Computed values

At the DFT-r2SCAN level, V4CuGaC2 (space group P-6m2) shows a plasma frequency ω<sub>p</sub> of 2.99 eV, a v<sub>F</sub>,rms of 2.56 ×10⁵ m/s, a λ × ρ<sub>0</sub> of 15.1 ×10⁻¹⁶ Ω m², an ω<sub>p</sub>,min of 1.91 eV, a maximum plasma energy ħω_p of 3.40 eV and a resistivity × MFP along the best axis of 11.4 ×10⁻¹⁶ Ω m².